Simulation summary

[detailed balance with unit sticking on rev-vdW-DF2] AlCl adsorbed on the Mo(110) surface (remark: this method missed its lab check on binding energies; some starts fell apart, so it may be short-lived): log10 of the desorption rate constant in s⁻¹ (200 °C) = -12.5, log10 of the desorption rate constant in s⁻¹ (300 °C) = -7.7, log10 of the desorption rate constant in s⁻¹ (400 °C) = -4.3